First-principles data

- a-HfO2 (6.7 OH/nm²), reaction O-H* + Hf(NO3)4 → O-Hf(NO3)3* + HNO3 at a full inhibitor layer of (dimethylamino)trimethylsilane (bound by SiMe3(NMe2) + H* → SiC3H9* + C2H7N; 2.5 per nm²), less one molecule per cell,, in-plane cell area 1.19 nm², pressure of the gas 10 Pa: transition-state theory on r2SCAN+rVV10 (remark: not checked against measurements; from a constrained structure, not a true saddle; one patch of a glass that a learned potential made; the true top may be higher; with estimated vibrations) log10 of the net rate per site in s⁻¹, ignoring competing reactions (150 °C) -2.8, log10 of the net rate per site in s⁻¹, ignoring competing reactions (250 °C) 0.4, log10 of the net rate per site in s⁻¹, ignoring competing reactions (350 °C) 2.4
- pristine TiN(100), bis(ethylcyclopentadienyl)ruthenium adsorbed on a full inhibitor layer of ethanethiol (bound by EtSH → C2H5S* + ½ H2; 5.0 per nm²), less one molecule per cell,, in-plane cell area 1.78 nm², pressure of the gas 10 Pa: transition-state theory on r2SCAN+rVV10 (remark: not checked against measurements; with estimated vibrations) log10 of the equilibrium fractional coverage by the intact molecule, ignoring reactions (250 °C) -5.8
- methylated a-SiO2 (SiOCH model) with 2.8 Si-CH3 and 1.4 OH per nm², bis(N,N'-diisopropylacetamidinato)cobalt adsorbed on a full inhibitor layer of (dimethylamino)trimethylsilane (bound by SiMe3(NMe2) + H* → SiC3H9* + C2H7N; 0.7 per nm²), slab cell with a surface area of 1.45 nm²: transition-state theory on HSE06-D3(BJ)//r2SCAN+rVV10 (remark: not checked against measurements; one patch of a glass that a learned potential made; the slab may have a lower form; with estimated vibrations) log10 of the rate constant of molecular desorption in s⁻¹ (150 °C) 9.9, log10 of the rate constant of molecular desorption in s⁻¹ (250 °C) 11.9